Simulation summary

- SiF2 on Mo(110) with 14.3 preadsorbed Si atoms per nm², supercell area of 1.12 nm²: rev-vdW-DF2 total net Bader charge summed over the adsorbate atoms -0.05 e, work function shift upon adsorption 0.17 eV, largest harmonic frequency of the adsorbed species 857 cm^-1